DFT results

spinel MgSc2Se4 in Fd-3m / HSE06+SOC / intrinsic carrier density at 900 K: 5.1e+14 cm^-3
CaLa2Te4 in I-42d, no. 122 / HSE06+SOC / intrinsic carrier density at 900 K: 6.4e+15 cm^-3
stannite-type silver zinc tin sulfide / r2SCAN+SOC (remark: The undoped crystal's own electrons and holes change the coefficient by 10 μV/K or more up to 10¹⁸ per cm³ at 600 K and up to 10¹⁹ at 900 K, and the second set's often at heavier doping and lower temperature too. Those values, of which some even have their sign reversed, hang on the gap, and on giving electrons and holes the same relaxation time. r2SCAN usually makes a gap too narrow. HSE06 gives these bands a gap of 1.34 eV) / intrinsic carrier density at 600 K: 5e+16 cm^-3 / intrinsic carrier density at 900 K: 9.3e+17 cm^-3
Hf2Ni2GaBi in I-42d, no. 122 / r2SCAN+SOC (remark: The undoped crystal's own electrons and holes change the coefficient by 10 μV/K or more up to 10¹⁹ per cm³ at 600 K and up to 10²⁰ at 900 K, and the second set's often at heavier doping and lower temperature too. Those values, of which some even have their sign reversed, hang on the gap, and on giving electrons and holes the same relaxation time. HSE06 gives these bands a gap of 0.42 eV) / intrinsic carrier density at 300 K: 6.9e+15 cm^-3 / intrinsic carrier density at 600 K: 1.8e+18 cm^-3 / intrinsic carrier density at 900 K: 1.6e+19 cm^-3
wurtzite-stannite Ag2ZnGeS4 / r2SCAN+SOC (remark: The undoped crystal's own electrons and holes change the coefficient by 10 μV/K or more up to 10¹⁸ per cm³ at 900 K, and the second set's often at heavier doping and lower temperature too. Those values hang on the gap, and on giving electrons and holes the same relaxation time. r2SCAN usually makes a gap too narrow. HSE06 gives these bands a gap of 1.89 eV) / intrinsic carrier density at 900 K: 3.2e+16 cm^-3
Tb2O2Te (terbium oxytelluride) in I4/mmm, no. 139 / r2SCAN+SOC / intrinsic carrier density at 900 K: 3.8e+16 cm^-3
Ca2Bi2O2S3 in C2/m, no. 12 / HSE06+SOC / intrinsic carrier density at 900 K: 2e+15 cm^-3
BiTeS in C2/m / r2SCAN+SOC (remark: The undoped crystal's own electrons and holes change the coefficient by 10 μV/K or more up to 10²⁰ per cm³ at 300 K, up to 10²⁰ at 600 K and up to 10²¹ at 900 K, and the second set's often at heavier doping and lower temperature too. Those values, of which some even have their sign reversed, hang on the overlap, and on giving electrons and holes the same relaxation time. r2SCAN can close a real gap. HSE06 gives these bands no gap) / intrinsic carrier density at 300 K: 8.3e+19 cm^-3 / intrinsic carrier density at 600 K: 1.2e+20 cm^-3 / intrinsic carrier density at 900 K: 1.7e+20 cm^-3